First-principles data

| Compound | Symmetry | System | Functional | Electronic DOS in a window of about ±0.4 eV centered on the Fermi energy [states/eV per atom] |
|---|---|---|---|---|
| BaCu4P2 | No. 166 | zinc dopant on a copper site (Zn_Cu) (6-fold site), on 1 of 16 sublattice sites | HSE06 | 0.150 |